Simulation summary

r²SCAN ΔSCF predicts that Cd on Ge's site in diamond-cubic Ge in Fd-3m (at the measured lattice, charge -2, atom: Ge with 3 Ge at 2.42 to 2.43 Å and 1 Cd at 2.51 Å, 2.5 Å from the defect) (remark: such values missed their lab check; one k-point can split like atoms by about 0.3 eV) has a Ge 2p binding energy shift with respect to the pristine bulk of -1.02 eV, an initial-state contribution to the Ge 2p core-level shift relative to the perfect crystal of -1.00 eV and a final-state contribution to the Ge 2p core-level shift relative to the perfect crystal of -0.02 eV.